{"compound": "MgGeZnO3", "space_group": "P3m1", "method": "PBEsol", "theoretical density [g cm⁻³]": 4.448, "average nearest-neighbour interatomic distance [Å]": 1.999, "lattice parameter a [Å]": 3.253, "lattice parameter c [Å]": 8.570, "⟨d_NN⟩ (Ge site, 4-fold coordination) [Å]": 2.208}
{"compound": "W2SSe3", "space_group": "P3m1", "method": "LDA", "remark": "doubtful: it includes the strain energy of another functional's geometry", "ΔE relative to the P-3m1 ordered structure (20% unlike pairs) [meV/atom]": -0.813}